Computed values

V on Si's site with added H near the interface of nitrided SiO2 on the polar faces of 4H-SiC, 3.1 Å into the 4H-SiC from interface 1, the Si face, (0001), of 4H-SiC against nitrided SiO2; TASK (remark: one site in one model; not checked against measurements); ε(+2/+1) − E_VBM, 4H-SiC 0.61 eV; ε(+1/0) − E_VBM, 4H-SiC 1.10 eV; ε(0/-1) − E_VBM, 4H-SiC 1.87 eV; ε(-1/-2) − E_VBM, 4H-SiC 2.18 eV